Compound, Space group, Method, ν of the most intense IR absorption [1/cm], Maximum IR mode intensity [km/mol per formula unit], ΣI_IR/V (all modes) [km/mol per Å³], Strength of the most intense infrared absorption line normalised to the summed strength of all lines [%], ω_max(Γ) without LO-TO splitting [1/cm]
inverse perovskite LiSrH3, Pm-3m, PBEsol, 626, 7523, 173.52, 82, 1088
BaPb4(PO4)3(OH), P63, r2SCAN, 975, 4673, 49.78, 29, 3743
CsTaB2O6, Cm, r2SCAN, 1329, 4269, 100.41, 29, 1379
AlC2O3, C2/m, r²SCAN+rVV10, 1530, 1503, 72.73, 32, 1833